With r²SCAN+rVV10, we obtain for LaAu$_2$Si$_2$ (I4/mmm, tetragonal) a net magnetic moment of 0.00 μB/atom.